Calculations on an O vacancy with added N near the interface of amorphous HfO2 on amorphous Al2O3 (0.1 Å into the amorphous Al2O3 from interface 1) with TASK (remark: one site in one model; shallow levels aren't counted; the defect moves or rebonds away from this site; includes a wider rearrangement of the stack; its depth differs with its charge) yield an equilibrium charge state for E$_{F}$ = E$_{VBM}$ of a-HfO$_{2}$ of 4 e and a stable charge state with the Fermi level at the conduction band minimum of a-HfO$_{2}$ of -1 e.
With hybrid DFT (HSE06), we obtain for Nb replacing Hf near the interface of an amorphous HfO$_{2}$ layer on amorphous SiO$_{2}$ (0.2 Å from interface 2 in a-HfO$_{2}$, coordinated by 7 O) (remark: one site in one model; shallow levels aren't counted; includes a wider rearrangement of the stack) an equilibrium charge state for E$_{F}$ = E$_{VBM}$ of a-HfO$_{2}$ of 1 e and a stable charge state with the Fermi level at the conduction band minimum of a-HfO$_{2}$ of -4 e.